First-principles data

| crystal | system | method | remark | coverage-induced shift of the transition-state energy from its clean-surface value, both relative to the gas phase [eV] |
|---|---|---|---|---|
| reaction SiH3N(CH3)2* → N(CH3)2* + SiH3* on Si-terminated IrSi(011) (axes b < a < c) precovered with 7.6 Cl per nm² | surface cell area 1.57 nm² | r²SCAN+rVV10//rev-vdW-DF2 | the same calculation in rev-vdW-DF2 missed its lab check on clean surfaces' barriers; the layer rearranges into a higher form than its reference, and a lower one may exist; it binds differently on the clean surface; the clean surface's value is doubtful | 3.10 |
| splitting of adsorbed Rh(acac)(CO)$_{2}$ into Rh(CH$_{3}$C(O)CHC(CH$_{2}$)O)(CO)$_{2}$* and H* on Rh(111) with a preadsorbed Zn density of 15.9 per nm² | 1.57 nm² cell, acac: acetylacetonate | optB88-vdW//rev-vdW-DF2 | the same calculation in rev-vdW-DF2 missed its lab check on clean surfaces' barriers; it binds differently on the clean surface | 3.17 |
| reaction Rh(CH2CHCH2)(CO)2* → Rh(CH2CHCH2)(CO)* + CO* on Si-terminated MnP-type RhSi(011) (axes b < a < c) precovered with 3.8 N(CH3)2 per nm² | surface cell area 1.58 nm² | optB88-vdW//rev-vdW-DF2 | the same calculation in rev-vdW-DF2 missed its lab check on clean surfaces' barriers; the clean surface's value is doubtful | 0.98 |
| reaction Co(Me-amd)2* → Co(CH3NC(CH3)NCH2)(Me-amd)* + H* on Co/Si-terminated CoSi(100) precovered with 2.6 N(CH3)2 per nm² | 1.56 nm² cell, Me-amd: N,N'-dimethylacetamidinate | r²SCAN+rVV10//rev-vdW-DF2 | the same calculation in rev-vdW-DF2 missed its lab check on clean surfaces' barriers; the clean surface was searched harder than the layer; the slab's lower magnetic state isn't used; may be bound too weakly, as this method favours another spin; it binds differently on the clean surface | 2.34 |
| elementary step CH$_{3}$CH(CH$_{3}$)OH* → CH$_{3}$CH(CH$_{2}$)OH* + H* on (CH$_{3}$)$_{3}$CN-covered Mo(110) with 2.9 preadsorbed (CH$_{3}$)$_{3}$CN per nm² | surface cell area 1.75 nm² | RPBE//rev-vdW-DF2 | the clean surface's cell may differ in width | 1.23 |
| H$_{2}$* splitting into 2 H* on Ru(0001) precovered with 2.5 MeCp per nm² | surface cell area 1.59 nm² | r²SCAN+rVV10//rev-vdW-DF2 | the same calculation in rev-vdW-DF2 missed its lab check on clean surfaces' barriers; the clean surface's cell may differ in width | 0.14 |
| decomposition of RhCl3* to RhCl2* + Cl* over Al/Rh-terminated RhAl(110) in the presence of coadsorbed CH3 (7.9 nm⁻²) | in-plane cell area 1.01 nm² | optB88-vdW//rev-vdW-DF2 | the same calculation in rev-vdW-DF2 missed its lab check on clean surfaces' barriers | 3.16 |
| elementary step Ir(acac)(CO)$_{2}$* → Ir(acac)(CO)* + CO* on the iridium (211) surface predosed with 2.2 B per nm² | 1.82 nm² cell, acac: acetylacetonate | r²SCAN+rVV10//rev-vdW-DF2 | the same calculation in rev-vdW-DF2 missed its lab check on clean surfaces' barriers; it binds differently on the clean surface | 1.20 |
| the reaction SiH3CH3* → SiH2CH3* + H* on Si-terminated tetragonal MoSi2(112) precovered with 4.0 PF3 per nm² | 1.24 nm² cell | RPBE//rev-vdW-DF2 | the layer has a lower arrangement that the search missed; the surface itself rearranges; counts from the reactant's rearranged layer; the top may be too high, as its layer is in a higher form than the reactant's; the search may have missed a lower arrangement of the layer; only an estimate, as no saddle converged; it binds differently on the clean surface | 0.65 |
| Si$_{2}$H$_{6}$* → SiH$_{3}$SiH$_{2}$* + H* on Si-terminated C54-TiSi$_{2}$(111) with preadsorbed C$_{6}$H$_{6}$ at 1.7 nm⁻² | surface cell area 1.82 nm² | optB88-vdW//rev-vdW-DF2 | the same calculation in rev-vdW-DF2 missed its lab check on clean surfaces' barriers; the clean surface's value is doubtful; the clean surface's cell may differ in width | -0.12 |
| decomposition of SiH$_{3}$CH$_{3}$* to CH$_{3}$* + SiH$_{3}$* on acac-covered Ni/Si-terminated NiSi(111) at 1.9 acac/nm² | 1.54 nm² cell, acac: acetylacetonate | r²SCAN+rVV10//rev-vdW-DF2 | the same calculation in rev-vdW-DF2 missed its lab check on clean surfaces' barriers; the clean surface was searched harder than the layer; only an estimate, as no saddle converged; the clean surface's cell may differ in width; it binds differently on the clean surface | 0.19 |
| reaction Cu(hfac)(cod)* → Cu(hfac)* + cod* on Al-terminated θ-CuAl2(001) precovered with 1.6 CH3CH(CH2)CH3 per nm² | 1.83 nm² cell, cod: 1,5-cyclooctadiene, hfac: hexafluoroacetylacetonate | optB88-vdW//rev-vdW-DF2 | the same calculation in rev-vdW-DF2 missed its lab check on clean surfaces' barriers; the layer has a lower arrangement that the search missed; the saddle has no imaginary mode on a rigid slab; the surface itself rearranges; the layer rearranges into a lower form than its reference; the clean surface's value is doubtful; further bonds break past the saddle | -0.13 |
| the reaction TiCl4* + H* → TiCl3* + HCl* on Al-terminated Al3Ti(110) precovered with 17.1 H per nm² | 1.4 nm² cell | RPBE//rev-vdW-DF2 | the barrier may be far too high, as the path may not begin at the reactant's lowest pose; the surface itself rearranges; the layer rearranges into a higher form than its reference, and a lower one may exist; the search may have missed a lower arrangement of the layer; it binds differently on the clean surface | 1.92 |
| Nb(CH$_{3}$)$_{3}$Cl$_{2}$(ads) → Nb(CH$_{2}$)(CH$_{3}$)$_{2}$Cl$_{2}$(ads) + H(ads) on NbSi$_{2}$(10$\bar{1}$2) (Si termination, I precoverage 5.2 nm⁻²) | surface cell area 1.53 nm² | rev-vdW-DF2 | this method missed its lab check on clean surfaces' barriers; it binds differently on the clean surface | 1.88 |
| SiCl$_{4}$(ads) → SiCl$_{3}$(ads) + Cl(ads) on NiSi$_{2}$(111) (Si termination, Ni precoverage 15.6 nm⁻²) | surface cell area 1.15 nm² | r²SCAN+rVV10//rev-vdW-DF2 | the same calculation in rev-vdW-DF2 missed its lab check on clean surfaces' barriers; DFT didn't follow the whole path; it binds differently on the clean surface | -0.97 |
| bond scission in SiH$_{4}$* yielding SiH$_{3}$* + H* on Si-terminated TaSi$_{2}$(10$\bar{1}$2) after adsorption of an additional 11.8 Si atoms nm⁻² | surface cell area 1.53 nm² | optB88-vdW//rev-vdW-DF2 | the same calculation in rev-vdW-DF2 missed its lab check on clean surfaces' barriers; it binds differently on the clean surface | 0.83 |
| reaction Ni(dmap)2* → Ni(dmap)* + dmap* on Al/Ni-terminated NiAl(110) precovered with 1.8 dmap per nm² | 1.64 nm² cell, dmap: 1-dimethylamino-2-propoxide | RPBE//rev-vdW-DF2 | the layer rearranges into a higher form than its reference, and a lower one may exist; the search may have missed a lower arrangement of the layer; the clean surface was searched harder than the layer; DFT didn't follow the whole path; it binds differently on the clean surface; the clean surface's value is doubtful | 1.92 |
| reaction AlH(CH3)2* → Al(CH3)2* + H* on Al-terminated γ-TiAl(110) precovered with 8.8 Cl per nm² | surface cell area 1.37 nm² | rev-vdW-DF2 | this method missed its lab check on clean surfaces' barriers; the layer has a lower arrangement that the search missed; the surface itself rearranges; counts from the reactant's rearranged layer; the top may be too high, as its layer is in a higher form than the reactant's; the search may have missed a lower arrangement of the layer; may include a further rebuilding of the surface; the layer is metastable; it binds differently on the clean surface | 0.66 |
| Al(CH$_{3}$)$_{2}$Cl* → Al(CH$_{3}$)Cl* + CH$_{3}$* on the (111) face of Al$_{3}$Sc, Al/Sc-terminated, with 8.6 CH$_{3}$ nm⁻² preadsorbed | surface cell area 1.16 nm² | RPBE//rev-vdW-DF2 | it binds differently on the clean surface | 3.12 |
| bond scission in SiH$_{3}$N(CH$_{3}$)$_{2}$* yielding SiH$_{2}$N(CH$_{3}$)$_{2}$* + H* on Si-terminated Mo$_{3}$Si(110) after adsorption of an additional 8.9 Si atoms nm⁻² | surface cell area 1.35 nm² | optB88-vdW//rev-vdW-DF2 | the same calculation in rev-vdW-DF2 missed its lab check on clean surfaces' barriers; it binds differently on the clean surface | 1.57 |
| elementary step Co(CO)$_{3}$(NO)* → Co(CO)$_{3}$* + NO* on CoAl(110) (Al/Co termination) precovered with 4.4 H per nm² | surface cell area 0.91 nm² | r²SCAN+rVV10//rev-vdW-DF2 | the same calculation in rev-vdW-DF2 missed its lab check on clean surfaces' barriers; the program warned about an electronic state; the slab's lower magnetic state isn't used; the clean surface's value is doubtful | 0.72 |
| the reaction Al(C2H5)3* → Al(C2H5)2* + C2H5* on Al-terminated Al3Ta(110) precovered with 5.0 I per nm² | 1.4 nm² cell | optB88-vdW//rev-vdW-DF2 | the same calculation in rev-vdW-DF2 missed its lab check on clean surfaces' barriers; the saddle has no imaginary mode on a rigid slab; it binds differently on the clean surface; the clean surface's value is doubtful | 0.59 |
| reaction PtCl2(CO)2* → PtCl2(CO)* + CO* on Si-terminated PtSi(011) (axes b < a < c) precovered with 5.7 Cl per nm² | surface cell area 1.58 nm² | RPBE//rev-vdW-DF2 | the saddle has no imaginary mode on a rigid slab; the surface itself rearranges; the layer rearranges into a higher form than its reference, and a lower one may exist; it binds differently on the clean surface; the clean surface's value is doubtful | 3.56 |
| SiCl$_{4}$* → SiCl$_{3}$* + Cl* over Si-terminated CoSi$_{2}$(111) in the presence of 1.3 iPr-amd per nm² | 1.49 nm² cell, iPr-amd: N,N'-diisopropylacetamidinate | optB88-vdW//rev-vdW-DF2 | the same calculation in rev-vdW-DF2 missed its lab check on clean surfaces' barriers; the saddle is mainly another motion than the bond's breaking; the clean surface's cell may differ in width | -0.27 |